DFT results

According to PBEsol, GaAl2N3 (space group I4/mmm) (under biaxial strain of -0.8% in the (001) plane) has an energy relative to the unstrained structure of 1.656 meV/atom and an average in-plane normal stress (+ tensile, − compressive) of -3.746 GPa.

At the vdW-DF-cx level, ZnIn2TiO6 (space group R3) (uniaxial [0001] strain of -4.5%, laterally clamped) shows an energy relative to the unstrained structure of 15.14 meV/atom and a uniaxial stress (+ tensile, − compressive) of -9.239 GPa.

According to PET-OMAD-S (machine-learned potential), gamma-Mg2GeO4 (uniaxially strained by +3.6% along [001]) has an energy relative to the unstrained structure of 8.261 meV/atom and a uniaxial stress (+ tensile, − compressive) of 7.139 GPa.

At the WC level, hexagonal La2O3 (space group P-3m1) (+1.5% uniaxial strain along [1-100]) shows an energy relative to the unstrained structure of 1.211 meV/atom and a uniaxial stress (+ tensile, − compressive) of 1.536 GPa.

At the r²SCAN level, CdLa3O (space group Pm-3m) (uniaxially strained by -1% along [110]) shows an energy relative to the unstrained structure of 0.802 meV/atom and a uniaxial stress (+ tensile, − compressive) of -0.967 GPa.

At the SOGGA level, Sr2CaGaN3 (space group P4/mmm) (+5.4% shear strain between [110] and [001]) shows an energy relative to the unstrained structure of 5.337 meV/atom and a shear stress τ of 1.781 GPa.

At the r²SCAN level, Ti2ZrNi4Sb4 (space group I-42m) (+4.5% shear, axes [100] and [001]) shows an energy relative to the unstrained structure of 7.873 meV/atom and a shear stress τ of 2.962 GPa.

According to TM, ZrSnO4 (space group I-4m2) (+2.4% biaxial strain in the (001) plane) has an energy relative to the unstrained structure of 10.87 meV/atom and an average in-plane normal stress (+ tensile, − compressive) of 5.305 GPa.